According to r2SCAN, Ba3Au2Sn2 [C2/m] has an absorption of a small sphere in water (400 to 700 nm) of 21 μm²/μm³ and an absorption of a small sphere in water (700 to 1350 nm) of 8.3 μm²/μm³. At the r2SCAN level, Ni6Zn5Si [No. 71] shows an absorption of a small sphere in water (400 to 700 nm) of 24 μm²/μm³ and an absorption of a small sphere in water (700 to 1350 nm) of 5.6 μm²/μm³. At the r2SCAN level, LaZn11Ga [No. 12] shows an absorption of a small sphere in water (400 to 700 nm) of 8.2 μm²/μm³ and an absorption of a small sphere in water (700 to 1350 nm) of 2.6 μm²/μm³. At the r2SCAN level, Y4Pd3Al16 [No. 123] shows an absorption of a small sphere in water (400 to 700 nm) of 11 μm²/μm³ and an absorption of a small sphere in water (700 to 1350 nm) of 3.9 μm²/μm³.